When K$_{3}$CdPu$_{2}$O$_{9}$ (Cm, No. 8) is calculated with r2SCAN+U, the total spin magnetization with SOC is 0.91 μB per formula unit.

We ran r2SCAN + SOC on C$_{4}$H$_{5}$N$_{3}$O$_{2}$ (P2$_{1}$/c, No. 14) and found that its spin splitting ΔE$_{VB}$ is 0.00 meV, its α (VB spin splitting) is 0.00 eV Å, its conduction-band spin splitting Δ$_{c}$ is 0.00 meV and its conduction-band spin-splitting constant α is 0.00 eV Å.

We ran HSE06 on CuMg14VO16 (Pmmm) and found that its calculated spin-resolved band gap (one channel) is 4.79 eV.

We ran r²SCAN on ScPdCuAu (I$\bar{4}$m2, No. 119) and found that its elastic modulus c$_{11}$ is 185 GPa, its elastic modulus c$_{12}$ is 139 GPa, its elastic modulus c$_{13}$ is 113 GPa, its elastic modulus c$_{33}$ is 207 GPa, its elastic modulus c$_{44}$ is 67.2 GPa and its elastic modulus c$_{66}$ is 94.9 GPa.

We ran r2SCAN+rVV10 on K$_{3}$AcNp$_{2}$S$_{6}$ (C2/m, No. 12) and found that its volume magnetization μ$_{0M}$ is 0.28 T.

When Zr2GaN (R3m) is calculated with r²SCAN, the volume-normalized absorption cross section of a small nanosphere in water (400–700 nm) is 14 μm²/μm³ and the volume-normalized absorption cross section of a small nanosphere in water (700–1350 nm) is 5.3 μm²/μm³.

We ran r²SCAN on Nb4MoRu (P4/mmm) and found that its modulus of elasticity in shear is 78.7 GPa, its Young modulus is 211 GPa, its ν is 0.34, its mass per unit volume is 9.36 g cm⁻³, its bulk modulus B is 218 GPa and its universal elastic anisotropy (A$_{U}$) is 0.15.

We ran r²SCAN on YCo$_{2}$As$_{2}$ (I4/mmm, No. 139) and found that its absorptive part of the interband relative permittivity at 3 eV is 11 and its absorptive part of the interband relative permittivity at 5 eV is 10.

We ran r²SCAN on TiPd$_{5}$In$_{2}$ (I4/mmm, No. 139) and found that its color coordinate L* is 85, its CIELAB red-green coordinate a* is -4, its CIE 1976 b* coordinate is 2 and its CIE 1976 a,b chroma is 4.

We ran r²SCAN on SrRh$_{3}$As$_{2}$ (C2/m, No. 12) and found that its average volume per atom is 18 Å3/atom.

When RbAgAuBr6 (P1) is calculated with HSE06, the calculated energy band gap is 1.0 eV.

We ran r²SCAN on Zr$_{2}$Pd$_{9}$Zn (P4/mmm, No. 123) and found that its unscreened Drude ħω_p is 3.61 eV, its unscreened plasma energy (minimum over polarisation directions) is 2.51 eV, its first (lowest) plasmon energy is 9.25 eV, its solar absorptance at zero transmittance is 44 %, its luminous transmittance of a 10 nm thick film is 10 % and its width of the hyperbolic region is 0.00 eV.